Computed values

When the nickel hafnium sulfide NiHf2S4 (space group C2/m, monoclinic) is calculated with Boltzmann transport at a constant relaxation time (r2SCAN's bands fitted to HSE06's, with spin-orbit coupling), the complexity factor with 10²⁰ holes per cm³ at 300 K is 3.7.